Computed values

Crystal & Space group & System & Functional & Thermopower at 900 K for a doping level of 1e+18 cm⁻³ [uV/K] & Thermopower at 900 K for a doping level of 1e+19 cm⁻³ [uV/K] & Thermopower at 900 K for a doping level of 1e+20 cm⁻³ [uV/K] \\
\hline
monoclinic gallium sesquisulfide & Cc & mobile electrons & HSE06 with spin–orbit coupling & -490 & -297 & -142 \\